| crystal | space group | case | functional | remark | result |
|---|---|---|---|---|---|
| Ca2PbBr6 | C2/m | ultrathin sheet, 1 layer | r2SCAN+D3(BJ) | - | formation energy per atom -2.02 eV atom⁻¹ |
| CoCu5Sn6 | R-3 | (11-20) facet, 7.0 Å film | DFT-LDA | - | N(E) within ~0.2 eV of E_F 0.612 states/eV per atom |
| SrCuW2O8 | P-1 | La at the Sr position, 1 in 4 | GGA-PBEsol | - | largest on-site spin moment 0.515 μB |
| Ru5Ir | P-62m | - | PET-OMat-S (machine-learned potential) | - | formation energy per atom -0.03 eV atom⁻¹ |
| U4Sb4BiAs3 | I-42m | - | GGA-PBEsol | - | average volume per atom 24.0 Å³ per atom |
| LiNbO3-type LiTaO3 | - | Se at the O position, 1 in 24 | optB86b-vdW | doubtful: it includes the strain energy of another functional's geometry | substitutional energy 5.89 eV |
| Sc6TaO12 | R-3 | (10-11) facet, 11.8 Å film | r²SCAN | - | mean nearest-neighbor separation 1.997 angstrom; distance between the top and bottom atomic planes of the slab 10.90 angstrom; shortest interatomic contact 1.930 angstrom |
| Hf5Si4 | P4_12_12 | As at the Si position (site 1 of 2), 1 in 16 | PET-OMat-S (machine-learned potential) | - | substitutional energy -0.08 eV |
| NbMo3S2Se6 | P-6m2 | I at the Se position (site 3 of 3), 1 in 18 | HSE06+D3(BJ) | - | substitutional energy 1.55 eV |
| Zr2Cu2Zn | P4/mbm | neutral Zn vacancy, 30-atom cell | r2SCAN+SOC | - | N(E) within ~0.4 eV of E_F 0.877 states/eV per atom |
| Ti4N3 | I4/mmm | (100) facet, 10.4 Å film | r²SCAN | - | mean nearest-neighbor separation 2.043 angstrom; distance between the top and bottom atomic planes of the slab 8.632 angstrom; shortest interatomic contact 1.989 angstrom |
| Zr5TiN6 | P-3m1 | neutral N interstitial, 36-atom cell, from the pure elements | HSE | doubtful: it includes the strain energy of another functional's geometry | formation enthalpy 2.83 eV |
| CdGeO3 perovskite | Pnma | - | GGA-PBEsol | - | formation energy per atom -1.45 eV atom⁻¹ |
| LaHCl2 | R3m | neutral La interstitial, 28-atom cell | rVV10 | - | computed largest eigenvalue gap in the neighborhood of the Fermi level 3.544 eV; computed E_gap (HOMO-LUMO) 0.297 eV |
| SrCa3Ge2 | Pmc21 | - | r2SCAN+D3(BJ)-ATM | - | computed VBM–CBM gap 0.67 eV |
| Hf4Zr4C7N | Cm | neutral vacant Hf site (site 3 of 4), 48-atom cell, from the pure elements | r2SCAN+SOC | doubtful: it includes the strain energy of another functional's geometry | formation enthalpy 9.95 eV |